reaction CH3OH* + F* → CH3O* + HF* on Mo(110) precovered with 10.7 F per nm², 1.12 nm² cell by rev-vdW-DF2 (remark: the layer has a lower arrangement that the search missed) → length of the breaking O-H bond in the transition state 1.89 Å, H···F distance in the TS geometry (bond making) 0.95 Å, magnitude of the imaginary vibrational wavenumber at the saddle point, slab kept rigid 167 cm-1, q_ads(TS), net Bader charge -0.54 e, ΔZPE‡ (forward) -0.08 eV